DD-PBE0 on HSE06 geometries gives Cl on C's site in C (Fd-3m) (charge +1, spin 1, about C2v symmetry, nucleus: C with 4 C at 1.53 to 1.56 Å, 2.55 Å from the atom with the most spin, mean of 2 alike) a ¹³C Fermi contact term a of 7.39 MHz, a b(¹³C) (where A∥ = a + 2b) of -0.47 MHz and a N↑ − N↓ in the atom's Voronoi cell of 0.015 electrons.